compound	symmetry	case	theory	remark	volume per atom [A^3/atom]
BeCe2As2Te	P-6m2	external pressure of 3 GPa	CHGNet 0.3.0 (machine-learned potential)	doubtful: it relaxed to a cell whose proportions differ from the given one's by over 8%	28.7
PbAsO3	Fm-3m	-	DFT (PBEsol)	-	12.4